With PBEsol on r2SCAN+rVV10 geometries, we obtain for a rutile TiO2/GeO2 (110) superlattice (1 and 3 cation planes in turn, stress-free, space group Pmmm, the ideal rutile cell's axes a ≤ b) (remark: not checked against measurements) a mean Born effective charge of Ti along a of 5.22 e, a mean Born effective charge of Ti along b of 5.22 e, a mean Born effective charge of Ti along c of 7.63 e, a mean Born effective charge of Ge along a of 4.37 e, a mean Born effective charge of Ge along b of 4.37 e and a mean Born effective charge of Ge along c of 4.44 e. With PBEsol on r2SCAN+rVV10 geometries, we obtain for a rutile TiO2/SiO2 (100) superlattice (P2/m phase, 5/1 stacking of cation planes, no applied stress, in the undistorted rutile frame) (remark: not checked against measurements) a mean Born effective charge of Ti along a of 5.53 e, a mean Born effective charge of Ti along b of 5.62 e, a mean Born effective charge of Ti along c of 7.63 e, a mean Born effective charge of Si along a of 6.11 e, a mean Born effective charge of Si along b of 5.28 e and a mean Born effective charge of Si along c of 4.26 e. With PBEsol on r2SCAN+rVV10 geometries, we obtain for anatase-type TiO2 with Ti-site co-doping by 2 Al and 1 Mo per 8 formula units (lowest-energy ordering found, mechanically free, monoclinic Cm, ideal anatase axes chosen so that a ≤ b) (remark: not checked against measurements) a mean Born effective charge of Ti along a of 6.16 e, a mean Born effective charge of Ti along b of 6.08 e, a mean Born effective charge of Ti along c of 5.32 e, a mean Born effective charge of Al along a of 3.97 e, a mean Born effective charge of Al along b of 4.08 e and a mean Born effective charge of Al along c of 3.53 e. Calculations on TiO2 (structure type: anatase) ((100) film at +0.5% biaxial strain, space group Imma, the ideal anatase cell's axes) with PBEsol on r2SCAN+rVV10 geometries (remark: not checked against measurements) yield a mean Born effective charge of Ti along a of 6.61 e, a mean Born effective charge of Ti along b of 6.49 e, a mean Born effective charge of Ti along c of 5.73 e, a mean Born effective charge of O along a of -3.31 e, a mean Born effective charge of O along b of -3.24 e and a mean Born effective charge of O along c of -2.87 e. Calculations on a rutile cell of 8 TiO2 formula units with 1 O replaced with N and 1 H inserted interstitially (lowest-energy configuration found, relaxed to zero stress, space group Cm, parent rutile axes with a ≤ b) with PBEsol on r2SCAN+rVV10 geometries (remark: not checked against measurements) yield a mean Born effective charge of Ti along a of 5.99 e, a mean Born effective charge of Ti along b of 6.24 e, a mean Born effective charge of Ti along c of 7.41 e, a mean Born effective charge of O along a of -3.04 e, a mean Born effective charge of O along b of -3.14 e and a mean Born effective charge of O along c of -3.74 e. With PBEsol on r2SCAN+rVV10 geometries, we obtain for rutile-phase TiO2 with 1 substitutional Ge on the Ti sublattice per 8-formula-unit supercell ((101) film coherently strained to RuO2, space group P-1, ideal rutile axes) (remark: not checked against measurements) a mean Born effective charge of Ti along a of 6.28 e, a mean Born effective charge of Ti along b of 6.02 e, a mean Born effective charge of Ti along c of 7.36 e, a mean Born effective charge of Ge along a of 4.94 e, a mean Born effective charge of Ge along b of 4.81 e and a mean Born effective charge of Ge along c of 5.38 e. Calculations on perovskite SrTiO3:Ba (4 Ba_Sr per 8 f.u.) (one quasi-random cell, (001) film clamped to the lattice of SrMoO3, space group Cc, pseudocubic axes a ≤ b) with PBEsol on r2SCAN+rVV10 geometries (remark: not checked against measurements; for one orientation of the dopants) yield a mean Born effective charge of Ti along a of 6.55 e, a mean Born effective charge of Ti along b of 6.55 e, a mean Born effective charge of Ti along c of 6.91 e, a mean Born effective charge of O along a of -3.08 e, a mean Born effective charge of O along b of -3.08 e and a mean Born effective charge of O along c of -3.19 e. Calculations on a rutile TiO2/ZrO2 (001) superlattice ((m, n) = (2, 1) cation layers, stress σ = 0, SG C2/c, ideal rutile basis, a ≤ b) with PBEsol on r2SCAN+rVV10 geometries (remark: not checked against measurements; the rutile cell can't hold a distortion that may lower it; its symmetry isn't settled) yield a mean Born effective charge of Ti along a of 6.10 e, a mean Born effective charge of Ti along b of 6.10 e, a mean Born effective charge of Ti along c of 7.18 e, a mean Born effective charge of Zr along a of 5.88 e, a mean Born effective charge of Zr along b of 5.88 e and a mean Born effective charge of Zr along c of 7.03 e. Calculations on perovskite BaTiO3:Ca (5 Ca_Ba per 8 f.u.) (single SQS, fully relaxed, space group Pmm2, pseudocubic a ≤ b ≤ c) with PBEsol on r2SCAN+rVV10 geometries (remark: not checked against measurements) yield a mean Born effective charge of Ti along a of 6.70 e, a mean Born effective charge of Ti along b of 6.74 e, a mean Born effective charge of Ti along c of 5.35 e, a mean Born effective charge of O along a of -3.10 e, a mean Born effective charge of O along b of -3.12 e and a mean Born effective charge of O along c of -2.69 e. Calculations on Y/Al co-doped SrTiO3 perovskite (3 Y replacing Sr and 3 Al replacing Ti per 8 f.u.) (one SQS realization, zero-stress geometry, s.g. P1, a ≤ b ≤ c in pseudocubic notation) with PBEsol on r2SCAN+rVV10 geometries (remark: not checked against measurements) yield a mean Born effective charge of Ti along a of 6.41 e, a mean Born effective charge of Ti along b of 6.44 e, a mean Born effective charge of Ti along c of 5.83 e, a mean Born effective charge of Al along a of 3.27 e, a mean Born effective charge of Al along b of 3.20 e and a mean Born effective charge of Al along c of 3.93 e. With PBEsol on r2SCAN+rVV10 geometries, we obtain for anatase-type TiO2 containing 2 interstitial H and 1 Ti-site Mg for every 8 formula units (relaxed to zero stress, lowest-energy configuration sampled, SG P1, axes as in ideal anatase, a ≤ b) (remark: not checked against measurements) a mean Born effective charge of Ti along a of 6.30 e, a mean Born effective charge of Ti along b of 6.29 e, a mean Born effective charge of Ti along c of 5.12 e, a mean Born effective charge of Mg along a of 2.21 e, a mean Born effective charge of Mg along b of 2.19 e and a mean Born effective charge of Mg along c of 2.53 e. With PBEsol on r2SCAN+rVV10 geometries, we obtain for perovskite SrTiO3 with 1 Ba for Sr in 4 formula units ((001) film clamped to the lattice of LaNiO3, space group Cmm2, pseudocubic axes a ≤ b) (remark: not checked against measurements; for one orientation of the dopants) a mean Born effective charge of Ti along a of 7.16 e, a mean Born effective charge of Ti along b of 7.03 e, a mean Born effective charge of Ti along c of 5.27 e, a mean Born effective charge of O along a of -3.25 e, a mean Born effective charge of O along b of -3.21 e and a mean Born effective charge of O along c of -2.66 e. With PBEsol on r2SCAN+rVV10 geometries, we obtain for perovskite SrTiO3:Ba (1 Ba_Sr per 4 f.u.) ((111) film clamped to the lattice of SrRuO3, space group Pm, pseudocubic axes a ≤ b ≤ c) (remark: not checked against measurements; for one orientation of the dopants) a mean Born effective charge of Ti along a of 7.06 e, a mean Born effective charge of Ti along b of 6.96 e, a mean Born effective charge of Ti along c of 6.96 e, a mean Born effective charge of O along a of -3.23 e, a mean Born effective charge of O along b of -3.19 e and a mean Born effective charge of O along c of -3.19 e. With PBEsol on r2SCAN+rVV10 geometries, we obtain for a rutile TiO2/SiO2 (100) superlattice (P2/m phase, 3/3 stacking of cation planes, no applied stress, in the undistorted rutile frame) (remark: not checked against measurements) a mean Born effective charge of Ti along a of 4.33 e, a mean Born effective charge of Ti along b of 5.12 e, a mean Born effective charge of Ti along c of 7.61 e, a mean Born effective charge of Si along a of 5.19 e, a mean Born effective charge of Si along b of 4.25 e and a mean Born effective charge of Si along c of 4.18 e. Calculations on rutile TiO2 with 4 Al for Ti and 2 O vacancies in 12 formula units (lowest arrangement found, stress-free, space group Pmma, the ideal rutile cell's axes a ≤ b) with PBEsol on r2SCAN+rVV10 geometries (remark: not checked against measurements) yield a mean Born effective charge of Ti along a of 4.77 e, a mean Born effective charge of Ti along b of 4.77 e, a mean Born effective charge of Ti along c of 6.25 e, a mean Born effective charge of Al along a of 3.50 e, a mean Born effective charge of Al along b of 3.50 e and a mean Born effective charge of Al along c of 3.24 e. With PBEsol on r2SCAN+rVV10 geometries, we obtain for a coherent, periodic (001) multilayer of perovskite-phase SrTiO3 and LaAlO3 (alternating 2 and 2 cation layers, zero stress, space group P4bm, pseudocubic axes with a ≤ b) (remark: not checked against measurements) a mean Born effective charge of Ti along a of 6.92 e, a mean Born effective charge of Ti along b of 6.92 e, a mean Born effective charge of Ti along c of 5.30 e, a mean Born effective charge of Al along a of 2.94 e, a mean Born effective charge of Al along b of 2.94 e and a mean Born effective charge of Al along c of 3.49 e.